gaseous Hf(NH2)2(NMe2)2, name: diamidobis(dimethylamido)hafnium
functional: ωB97X-D3(BJ)
min. Hf-N distance (centre to ligand): 2.033 Å
longest Hf–N distance from the central atom to a ligand: 2.058 Å
minimum bond angle θ(N–Hf–N): 108 °
widest N–Hf–N angle: 112 °

gaseous Hf(NH2)(NMe2)⁺, doublet, cation of: amido(dimethylamido)hafnium
functional: ωB97X-D3(BJ)
min. Hf-N distance (centre to ligand): 1.948 Å
longest Hf–N distance from the central atom to a ligand: 1.969 Å
N–Hf–N angle: 113 °